Computed values

magnesium oxide MgO, N_O–V_O complex, charge +2, spin 1/2, about C2 symmetry, nucleus: Mg with 5 O at 2.08 to 2.13 Å and 1 N at 2.22 Å, 2.22 Å from the atom with the most spin, mean of 2 alike by HSE06 (remark: the isotropic part lacks core polarization) => ²⁵Mg HFC principal component Aii (smallest in magnitude) 2.18 MHz, principal value of A(²⁵Mg) with the second-largest magnitude 2.73 MHz, principal value of A(²⁵Mg) with the greatest magnitude 2.75 MHz